DFT results

With optB88-vdW//r²SCAN+rVV10, we obtain for an inhibitor layer of imidazole (bound by imidazole → C3H3N2* + ½ H2) on bare Cu(111) (1.48 nm² cell) (remark: r2SCAN+rVV10 missed its lab check on layers' densities and losses) a reaction energy per added molecule (from 4 to 4.7 per nm²) of -0.40 eV, a reaction energy per added molecule (from 4.7 to 5.4 per nm²) of -0.40 eV, a reaction energy per added molecule (from 5.4 to 6.1 per nm²) of -0.14 eV and a reaction energy per added molecule (from 6.1 to 6.7 per nm²) of 1.50 eV.

With r²SCAN+rVV10 on rev-vdW-DF2 geometries, we obtain for an ordered monolayer of the silanetriol C8H20O3Si (O-H* + R-Si(OH)3 → O-Si(OH)2R* + H2O, R = octyl) on α-quartz SiO2(0001) with 9.7 geminal silanols per nm² (remark: not checked against measurements; the silanes aren't cross-linked; a small difference, which magnifies errors) a reaction energy per added molecule (on going from 3.25 to 4.87 per nm², negative if favourable) of -1.1 eV.

With BEEF-vdW on rev-vdW-DF2 geometries, we obtain for an ordered monolayer of the sulfonic acid C4H10O3S (R-SO3H → RSO3* + ½ H2, R = butyl) on pristine (110) facet of W (remark: not checked against measurements; a small difference, which magnifies errors) a reaction energy per added molecule (on going from 3.54 to 4.04 per nm², negative if favourable) of -2.9 eV and a reaction energy per added molecule (on going from 4.04 to 4.72 per nm², negative if favourable) of -2.0 eV.

Calculations on an ordered monolayer of the sulfonic acid C4H10O3S (R-SO3H → RSO3* + H*, R = butyl, H* on a surface anion) on bare m-HfO₂(-111) surface with r²SCAN+rVV10 on rev-vdW-DF2 geometries (remark: not checked against measurements; a small difference, which magnifies errors) yield a reaction energy per added molecule (on going from 2.29 to 4.58 per nm², negative if favourable) of -2.1 eV.

Calculations on an inhibitor layer of CF3C2H4SH (bound by CF3C2H4SH + OH* → C3H4SF3* + H2O) on OH-terminated amorphous Al₂O₃ (7.2 OH nm⁻²) (lateral cell area: 1.11 nm²) with ωB97M-V//r²SCAN+rVV10 (remark: r2SCAN+rVV10 missed its lab check on layers' densities and losses; one patch of a glass that a learned potential made; the slab has a lower form) yield a reaction energy per added molecule (from 0 to 0.9 per nm²) of -0.12 eV and a reaction energy per added molecule (from 0.9 to 1.8 per nm²) of -0.17 eV.

With HSE06-D3(BJ)//r²SCAN+rVV10, we obtain for an inhibitor layer of ethanol (bound by EtOH + OH* → C2H5O* + H2O) on OH-terminated amorphous Ta₂O₅ (4.7 OH nm⁻²) (lateral cell area: 1.27 nm²) (remark: r2SCAN+rVV10 missed its lab check on layers' densities and losses; one patch of a glass that a learned potential made; the slab has a lower form) a reaction energy per added molecule (from 0 to 0.8 per nm²) of -0.35 eV, a reaction energy per added molecule (from 0.8 to 1.6 per nm²) of -0.39 eV, a reaction energy per added molecule (from 1.6 to 2.4 per nm²) of -0.38 eV, a reaction energy per added molecule (from 2.4 to 3.1 per nm²) of -0.32 eV, a reaction energy per added molecule (from 3.1 to 3.9 per nm²) of -0.34 eV and a reaction energy per added molecule (from 3.9 to 4.7 per nm²) of 0.19 eV.

Calculations on an inhibitor layer of butanethiol (bound by BuSH → C4H9S* + ½ H2) on bare Mo(110) (1.54 nm² cell) with RPBE//r²SCAN+rVV10 (remark: r2SCAN+rVV10 missed its lab check on layers' densities and losses) yield a reaction energy per added molecule (from 3.9 to 4.6 per nm²) of -0.73 eV, a reaction energy per added molecule (from 4.6 to 5.2 per nm²) of -0.17 eV, a reaction energy per added molecule (from 5.2 to 5.9 per nm²) of -0.16 eV and a reaction energy per added molecule (from 5.9 to 6.5 per nm²) of 2.66 eV.

Calculations on an inhibitor layer of butylphosphonic acid (bound by BuPO3H2 + H* → PC4H10O3* + H2) on Si(100)-2×1:H, with a single H on every dimer atom (lateral cell area: 1.18 nm²) with rev-vdW-DF2//r²SCAN+rVV10 (remark: r2SCAN+rVV10 missed its lab check on layers' densities and losses; this layer may not form) yield a reaction energy per added molecule (from 0 to 0.8 per nm²) of -1.15 eV, a reaction energy per added molecule (from 0.8 to 1.7 per nm²) of -1.60 eV, a reaction energy per added molecule (from 1.7 to 2.5 per nm²) of -1.66 eV, a reaction energy per added molecule (from 2.5 to 3.4 per nm²) of -1.48 eV, a reaction energy per added molecule (from 3.4 to 4.2 per nm²) of -1.73 eV and a reaction energy per added molecule (from 4.2 to 5.1 per nm²) of -0.93 eV.

Calculations on an inhibitor layer of acetic acid (bound by AcOH + OH* → C2H3O2* + H2O) on amorphous MoO3 with 4.1 OH per nm² (a model of molybdenum's native oxide) (1.46 nm² cell) with HSE06-D3(BJ)//r²SCAN+rVV10 (remark: r2SCAN+rVV10 missed its lab check on layers' densities and losses; one patch of a glass that a learned potential made) yield a reaction energy per added molecule (from 0 to 0.7 per nm²) of -0.12 eV, a reaction energy per added molecule (from 0.7 to 1.4 per nm²) of 0.13 eV, a reaction energy per added molecule (from 1.4 to 2 per nm²) of 0.51 eV, a reaction energy per added molecule (from 2 to 2.7 per nm²) of 0.82 eV and a reaction energy per added molecule (from 2.7 to 3.4 per nm²) of -0.27 eV.

With RPBE//r²SCAN+rVV10, we obtain for an inhibitor layer of dichlorodimethylsilane (bound by SiMe2Cl2 → SiC2H5Cl2* + ½ H2) on bare Ru(0001) (1.57 nm² cell) (remark: r2SCAN+rVV10 missed its lab check on layers' densities and losses) a reaction energy per added molecule (from 0 to 0.6 per nm²) of 0.83 eV.

Calculations on an inhibitor layer of methoxytrimethylsilane (bound by SiMe3(OMe) → SiC4H11O* + ½ H2) on clean TiN(100) (lateral cell area: 1.78 nm²) with optB88-vdW//r²SCAN+rVV10 (remark: r2SCAN+rVV10 missed its lab check on layers' densities and losses; its electronic state is in doubt; this layer may not form) yield a reaction energy per added molecule (from 0 to 0.6 per nm²) of -0.76 eV, a reaction energy per added molecule (from 0.6 to 1.1 per nm²) of -0.91 eV, a reaction energy per added molecule (from 1.1 to 1.7 per nm²) of -0.99 eV, a reaction energy per added molecule (from 1.7 to 2.2 per nm²) of -1.08 eV and a reaction energy per added molecule (from 2.2 to 2.8 per nm²) of -0.09 eV.

Calculations on an ordered monolayer of the carboxylic acid C19H38O2 (R-COOH → RCOO* + ½ H2, R = octadecyl) on pristine (111) facet of Au with r²SCAN+rVV10 on rev-vdW-DF2 geometries (remark: not checked against measurements; without the herringbone reconstruction; a small difference, which magnifies errors) yield a reaction energy per added molecule (on going from 3.92 to 4.58 per nm², negative if favourable) of -1.1 eV and a reaction energy per added molecule (on going from 4.58 to 5.49 per nm², negative if favourable) of -2.0 eV.

Calculations on an inhibitor layer of acetylacetone (enol) (bound by Hacac + OH* → C5H7O2* + H2O) on hydroxylated monoclinic ZrO2(-111), with 4.5 bridging OH per nm² (1.33 nm² cell) with HSE06-D3(BJ)//r²SCAN+rVV10 (remark: r2SCAN+rVV10 missed its lab check on layers' densities and losses) yield a reaction energy per added molecule (from 0 to 0.8 per nm²) of -1.09 eV, a reaction energy per added molecule (from 0.8 to 1.5 per nm²) of -1.15 eV, a reaction energy per added molecule (from 1.5 to 2.3 per nm²) of -1.10 eV, a reaction energy per added molecule (from 2.3 to 3 per nm²) of -0.54 eV and a reaction energy per added molecule (from 3 to 3.8 per nm²) of 0.41 eV.